Relaxed structures from a DFT study of these cases:
- the reaction In(OiPr)* + F* + iPrOH(g) → In(OiPr)2* + HF(g) at a top In atom (originally bonded to 3 O and 3 F) on fluorinated bixbyite In2O3(111), with 3.4 F per nm²
- the reaction In(OiPr)2* + F* → In vacancy + InF(OiPr)2(g) at a top In atom (originally bonded to 3 O and 3 F) on fluorinated bixbyite In2O3(111), with 3.4 F per nm²
- the reaction In* + 3 F* → In vacancy + InF3(g) at a top In atom (originally bonded to 3 O and 3 F) on fluorinated bixbyite In2O3(111), with 3.4 F per nm²
- the reaction In* + 3 F* + 2 iPrOH(g) → In vacancy + InF(OiPr)2(g) + 2 HF(g) at a top In atom (originally bonded to 3 O and 3 F) on fluorinated bixbyite In2O3(111), with 3.4 F per nm²
- a top In atom (originally bonded to 3 O and 3 F) carrying 1 OiPr (the surface has 1 F fewer) on fluorinated bixbyite In2O3(111), with 3.4 F per nm²
- a top In atom (originally bonded to 3 O and 3 F) carrying 2 OiPr (the surface has 2 F fewer) on fluorinated bixbyite In2O3(111), with 3.4 F per nm²

They can include metastable forms and reference structures, such as a clean host or a free molecule. Learned potentials proposed many of the starting structures, and made any amorphous part.

A slab (C6F10H14In48O68), relaxed in r2SCAN+rVV10 with the first 43 atoms held:
146
Lattice="14.3236 0 0 -7.1618 12.4046 0 0 0 27.5" pbc="T T F"
F 4.151 0.143 6.001
F 12.12 3.526 6
F 5.206 8.733 6
F -0.077 6.39 6.285
F 1.662 9.144 6.285
F -1.592 9.274 6.285
O 3.451 6.006 6.653
O -3.689 6.41 6.653
O 0.23 12.391 6.653
O 8.844 3.03 6.839
O 5.36 3.228 6.839
O 7.274 6.145 6.839
O 10.521 0.148 6.889
O 2.026 3.216 6.889
O 8.93 9.039 6.889
In -1.907 5.341 7.19
In 3.485 8.084 7.189
In -1.586 11.382 7.19
In 3.672 1.929 7.34
In 7.034 1.99 7.258
In 10.812 2.217 7.339
In 9.079 5.097 7.258
In 5.366 5.315 7.258
In 6.993 8.256 7.339
In -0.003 8.269 7.433
In 1.715 5.209 7.535
In -3.512 8.311 7.535
In 1.789 11.287 7.535
In 0.351 2.24 7.654
In -5.401 10.977 7.653
In 5.042 11.591 7.654
O 1.878 0.639 7.798
O 12.827 1.309 7.797
O 6.772 10.455 7.797
O -0.246 4.362 8.107
O 3.502 10.012 8.106
O -3.265 10.432 8.107
O 5.278 0.785 8.201
O 11.001 4.179 8.202
O 5.2 7.438 8.201
O -1.668 7.31 8.318
O 1.661 7.307 8.317
O -0.001 10.191 8.318
O 7.311 2.245 9.329
O 5.449 4.948 9.329
O 8.72 5.214 9.331
O 10.558 1.844 9.539
O 3.475 2.334 9.541
O 7.444 8.223 9.537
O 1.935 4.871 9.704
O -3.912 8.289 9.706
O 1.972 11.646 9.703
O 0.293 2.022 9.835
O -5.559 11.139 9.834
O 5.262 11.647 9.833
In 2.05 0.865 10.172
In 5.413 1.282 10.212
In 12.543 1.344 10.166
In 10.495 4.051 10.208
In 5.562 7.072 10.211
In 6.884 10.19 10.166
In -0.002 4.139 10.307
In -3.579 10.335 10.31
In 3.576 10.334 10.308
In 7.159 4.135 10.365
In 8.76 1.205 10.464
In 3.825 4.214 10.458
In 1.78 6.917 10.464
In 8.894 6.989 10.467
In -2.066 7.399 10.469
In 0.279 10.491 10.463
O -0.3 6.252 10.784
O 1.889 9.018 10.776
O -1.596 9.534 10.776
O -1.927 3.395 10.931
O 5.188 9.044 10.947
O -3.272 12.377 10.952
O 6.88 0.046 11.123
O 10.836 5.935 11.132
O 3.758 6.422 11.121
O 5.599 3.041 11.379
O 8.884 3.327 11.376
O 6.991 6.034 11.382
O 12.67 0.948 12.31
O 1.634 0.959 12.328
O 7.176 10.495 12.307
O 9.13 0.844 12.468
O 0.26 3.942 12.502
O 3.334 4.076 12.461
O 9.014 7.493 12.469
O -3.87 10.189 12.497
O 3.6 10.661 12.49
O 1.488 6.964 12.826
O -1.875 7.632 12.827
O 0.384 10.21 12.825
In -0.358 6.035 12.965
In 2.114 9.076 12.953
In -1.751 9.698 12.952
In -1.705 3.061 13.091
In 5.358 9.434 13.118
In -3.693 12.328 13.124
In 7.335 0.016 13.314
In 3.504 6.046 13.312
In 10.637 6.34 13.32
In 7.154 12.387 13.259
In 10.852 0.183 13.442
In 1.894 2.925 13.425
In 8.742 9.312 13.449
In 8.957 2.964 13.455
In 5.238 3.164 13.456
In 7.273 6.299 13.461
O 3.793 8.123 13.742
O -1.77 11.634 13.738
O -2.021 5.056 13.751
O 7.054 2.119 13.88
O 8.95 5.058 13.875
O 5.461 5.238 13.881
O 3.666 1.843 14.018
O 10.885 2.276 13.998
O 6.912 8.317 14.037
F 0.013 1.961 14.345
O 5.433 11.491 14.428
O -5.485 11.375 14.459
F 2.182 4.736 14.646
F -4.163 8.065 14.671
F 1.931 11.944 14.67
H -3.697 9.88 15.813
H -3.109 11.563 15.819
H 4.795 9.292 15.876
H 3.449 10.462 15.933
C -5.264 11.376 15.906
C 5.394 11.381 15.882
H 2.391 1.057 16.05
H 12.738 1.127 16.115
H 11.081 0.511 16.247
C -3.866 10.88 16.216
H 6.411 11.139 16.204
H 0.66 0.722 16.259
C 4.465 10.252 16.28
H -5.989 10.671 16.332
C 12.129 0.3 16.483
C 1.664 0.355 16.471
H -3.731 10.829 17.299
H 4.435 10.161 17.368
H 1.798 0.34 17.555
H 12.218 0.266 17.571

A slab (C6F10H14In48O68), relaxed in r2SCAN+rVV10 with the first 43 atoms held:
146
Lattice="14.3236 0 0 -7.1618 12.4046 0 0 0 27.5" pbc="T T F"
F 4.151 0.143 6.001
F 12.12 3.526 6
F 5.206 8.733 6
F -0.077 6.39 6.285
F 1.662 9.144 6.285
F -1.592 9.274 6.285
O 3.451 6.006 6.653
O -3.689 6.41 6.653
O 0.23 12.391 6.653
O 8.844 3.03 6.839
O 5.36 3.228 6.839
O 7.274 6.145 6.839
O 10.521 0.148 6.889
O 2.026 3.216 6.889
O 8.93 9.039 6.889
In -1.907 5.341 7.19
In 3.485 8.084 7.189
In -1.586 11.382 7.19
In 3.672 1.929 7.34
In 7.034 1.99 7.258
In 10.812 2.217 7.339
In 9.079 5.097 7.258
In 5.366 5.315 7.258
In 6.993 8.256 7.339
In -0.003 8.269 7.433
In 1.715 5.209 7.535
In -3.512 8.311 7.535
In 1.789 11.287 7.535
In 0.351 2.24 7.654
In -5.401 10.977 7.653
In 5.042 11.591 7.654
O 1.878 0.639 7.798
O 12.827 1.309 7.797
O 6.772 10.455 7.797
O -0.246 4.362 8.107
O 3.502 10.012 8.106
O -3.265 10.432 8.107
O 5.278 0.785 8.201
O 11.001 4.179 8.202
O 5.2 7.438 8.201
O -1.668 7.31 8.318
O 1.661 7.307 8.317
O -0.001 10.191 8.318
O 7.308 2.247 9.329
O 5.443 4.945 9.331
O 8.721 5.212 9.331
O 10.559 1.843 9.54
O 3.474 2.336 9.541
O 7.445 8.222 9.541
O 1.939 4.876 9.704
O -3.913 8.288 9.706
O 1.97 11.647 9.704
O 0.291 2.021 9.833
O -5.56 11.139 9.834
O 5.259 11.648 9.833
In 2.049 0.867 10.172
In 5.409 1.283 10.212
In 12.546 1.342 10.167
In 10.5 4.048 10.211
In 5.565 7.064 10.207
In 6.883 10.192 10.168
In 0 4.142 10.304
In -3.58 10.336 10.309
In 3.574 10.336 10.305
In 7.158 4.134 10.364
In 8.756 1.207 10.457
In 3.819 4.21 10.473
In 1.783 6.921 10.468
In 8.898 6.985 10.469
In -2.066 7.399 10.466
In 0.276 10.49 10.465
O -0.3 6.258 10.774
O 1.895 9.026 10.781
O -1.598 9.532 10.779
O -1.926 3.384 10.94
O 5.18 9.038 10.928
O -3.273 12.378 10.951
O 6.875 0.045 11.121
O 10.845 5.93 11.132
O 3.763 6.417 11.13
O 5.596 3.04 11.382
O 8.884 3.329 11.378
O 6.997 6.03 11.378
O 12.675 0.935 12.32
O 1.637 0.968 12.321
O 7.156 10.501 12.311
O 9.12 0.848 12.459
O 0.274 3.963 12.478
O 3.325 4.063 12.481
O 9.03 7.479 12.474
O -3.877 10.193 12.491
O 3.621 10.661 12.503
O 1.488 6.981 12.809
O -1.872 7.627 12.83
O 0.38 10.215 12.825
In -0.351 6.036 12.956
In 2.111 9.086 12.964
In -1.761 9.695 12.956
In -1.671 3.045 13.099
In 5.361 9.397 13.088
In -3.693 12.33 13.123
In 0.008 0.003 13.273
In 7.328 0.013 13.313
In 3.508 6.052 13.315
In 10.651 6.338 13.324
In 10.841 0.182 13.419
In 8.735 9.303 13.44
In 1.878 2.919 13.456
In 8.962 2.954 13.454
In 5.229 3.152 13.46
In 7.279 6.272 13.456
O -1.777 11.627 13.746
O -2.007 5.046 13.764
O 3.788 8.132 13.753
O 7.054 2.113 13.881
O 8.965 5.048 13.883
O 5.463 5.225 13.878
O 3.662 1.832 14.037
O 10.896 2.256 14.004
O 6.905 8.285 13.992
O -5.525 11.349 14.43
F 5.456 11.466 14.362
O 0.041 2.003 14.454
F 2.182 4.826 14.638
F 1.964 11.929 14.643
F -4.144 8.107 14.67
C -0.265 2.395 15.834
H -0.802 3.354 15.767
H 12.197 1.313 15.925
H -3.609 10.215 15.947
C -5.431 11.358 15.884
H -3.351 11.979 15.908
H 6.964 10.389 16.101
H 1.585 3.462 16.203
H 8.355 9.29 16.219
H -5.781 12.341 16.208
C -3.986 11.18 16.299
H 13.598 0.391 16.515
C 13.136 1.38 16.475
C 7.988 10.292 16.467
H 1.643 1.746 16.645
C 1.009 2.634 16.621
H -3.906 11.194 17.388
H 12.901 1.688 17.495
H 7.972 10.371 17.557
H 0.762 2.898 17.651

A slab (C6F10H14In48O68), relaxed in r2SCAN+rVV10 with the first 43 atoms held:
146
Lattice="14.3236 0 0 -7.1618 12.4046 0 0 0 27.5" pbc="T T F"
F 4.151 0.143 6.001
F 12.12 3.526 6
F 5.206 8.733 6
F -0.077 6.39 6.285
F 1.662 9.144 6.285
F -1.592 9.274 6.285
O 3.451 6.006 6.653
O -3.689 6.41 6.653
O 0.23 12.391 6.653
O 8.844 3.03 6.839
O 5.36 3.228 6.839
O 7.274 6.145 6.839
O 10.521 0.148 6.889
O 2.026 3.216 6.889
O 8.93 9.039 6.889
In -1.907 5.341 7.19
In 3.485 8.084 7.189
In -1.586 11.382 7.19
In 3.672 1.929 7.34
In 7.034 1.99 7.258
In 10.812 2.217 7.339
In 9.079 5.097 7.258
In 5.366 5.315 7.258
In 6.993 8.256 7.339
In -0.003 8.269 7.433
In 1.715 5.209 7.535
In -3.512 8.311 7.535
In 1.789 11.287 7.535
In 0.351 2.24 7.654
In -5.401 10.977 7.653
In 5.042 11.591 7.654
O 1.878 0.639 7.798
O 12.827 1.309 7.797
O 6.772 10.455 7.797
O -0.246 4.362 8.107
O 3.502 10.012 8.106
O -3.265 10.432 8.107
O 5.278 0.785 8.201
O 11.001 4.179 8.202
O 5.2 7.438 8.201
O -1.668 7.31 8.318
O 1.661 7.307 8.317
O -0.001 10.191 8.318
O 7.312 2.242 9.331
O 5.45 4.949 9.329
O 8.72 5.215 9.331
O 10.557 1.843 9.541
O 3.475 2.335 9.54
O 7.444 8.225 9.541
O 1.936 4.872 9.704
O -3.912 8.284 9.704
O 1.969 11.646 9.705
O 0.292 2.023 9.833
O -5.561 11.138 9.833
O 5.262 11.647 9.834
In 2.048 0.865 10.167
In 5.414 1.284 10.211
In 12.544 1.344 10.167
In 10.493 4.05 10.207
In 5.565 7.075 10.212
In 6.885 10.193 10.172
In -0.001 4.138 10.305
In -3.578 10.331 10.304
In 3.576 10.334 10.309
In 7.16 4.136 10.364
In 8.759 1.203 10.469
In 3.826 4.215 10.457
In 1.782 6.918 10.465
In 8.894 6.989 10.473
In -2.063 7.396 10.469
In 0.275 10.491 10.466
O -0.296 6.247 10.781
O 1.889 9.02 10.779
O -1.596 9.532 10.774
O -1.928 3.397 10.928
O -3.272 12.377 10.94
O 5.191 9.046 10.951
O 6.872 0.044 11.132
O 10.834 5.934 11.13
O 3.76 6.425 11.121
O 5.6 3.042 11.378
O 8.882 3.326 11.378
O 6.993 6.035 11.382
O 1.63 0.958 12.32
O 12.674 0.954 12.311
O 7.178 10.5 12.32
O 9.12 0.841 12.475
O 0.258 3.936 12.502
O 3.333 4.078 12.459
O 9.015 7.49 12.481
O -3.87 10.182 12.478
O 3.601 10.662 12.491
O 1.491 6.966 12.824
O -1.864 7.623 12.809
O 0.376 10.209 12.829
In -0.352 6.031 12.964
In 2.111 9.08 12.956
In -1.763 9.687 12.955
In -1.707 3.061 13.088
In 5.359 9.435 13.123
In -3.693 12.326 13.101
In 7.321 0.007 13.324
In 3.505 6.049 13.313
In 10.646 6.337 13.315
In 7.157 12.393 13.271
In 10.848 0.185 13.44
In 1.895 2.923 13.42
In 8.95 2.961 13.456
In 5.235 3.163 13.454
In 7.273 6.297 13.461
In 8.747 9.315 13.456
O 3.792 8.127 13.746
O -2.016 5.054 13.753
O -1.792 11.615 13.764
O 7.047 2.113 13.883
O 8.951 5.057 13.879
O 5.46 5.236 13.881
O 3.664 1.838 14.005
O 10.881 2.279 13.992
O 6.914 8.314 14.038
F 0.033 1.946 14.36
O 5.428 11.513 14.43
O -5.449 11.365 14.452
F 2.181 4.738 14.641
F -4.077 8.098 14.638
F 1.928 11.931 14.669
C -4.965 11.429 15.836
H -3.867 11.408 15.776
H 2.217 1.177 15.938
H 4.942 9.309 15.917
H 3.515 10.378 15.94
C 5.39 11.431 15.884
H 12.627 1.183 16.094
H 10.996 0.491 16.218
H -4.97 9.293 16.205
H 6.42 11.267 16.209
C 4.54 10.25 16.301
C 1.783 0.332 16.475
C 12.052 0.333 16.464
H 0.696 0.442 16.493
H 7.829 10.098 16.621
C -5.408 10.206 16.615
H 4.506 10.177 17.39
H 2.146 0.372 17.504
H 12.131 0.313 17.554
H -5.074 10.287 17.651

A molecule (C6FH14InO2), relaxed in r2SCAN+rVV10:
24
C6FH14InO2
In 0.106 -0.219 -0.309
F -1.316 1.132 -0.496
O -0.347 -2.119 -0.574
C -1.704 -2.46 -0.86
C -2.151 -1.86 -2.181
C -2.62 -2.066 0.285
H -1.693 -3.555 -0.949
H -2.189 -0.768 -2.104
H -1.462 -2.139 -2.979
H -3.152 -2.204 -2.454
H -2.665 -0.974 0.371
H -3.638 -2.423 0.12
H -2.256 -2.484 1.225
O 1.908 0.487 0.057
C 2.058 1.854 0.456
C 3.535 2.054 0.743
C 1.193 2.171 1.664
H 1.762 2.511 -0.373
H 4.13 1.797 -0.133
H 3.843 1.411 1.57
H 3.737 3.092 1.012
H 1.449 1.502 2.49
H 0.131 2.06 1.423
H 1.341 3.2 1.997

A molecule (C6FH14InO2), relaxed in r2SCAN+rVV10:
24
C6FH14InO2
In -0.579 -1.025 -1.003
F -1.679 -1.121 -2.615
O 0.288 0.726 -0.674
C -0.157 1.874 -1.404
C -1.651 2.085 -1.231
C 0.649 3.052 -0.888
H 0.058 1.734 -2.473
H -1.989 2.983 -1.752
H -1.89 2.192 -0.17
H -2.213 1.242 -1.645
H 0.443 3.208 0.173
H 0.391 3.963 -1.432
H 1.716 2.864 -1.007
O -0.418 -2.709 0.015
C 0.34 -2.643 1.222
C 1.773 -2.221 0.945
C -0.331 -1.734 2.237
H 0.337 -3.672 1.605
H 1.798 -1.185 0.58
H 2.383 -2.258 1.85
H 2.225 -2.871 0.195
H -1.366 -2.036 2.395
H 0.188 -1.752 3.197
H -0.315 -0.697 1.878
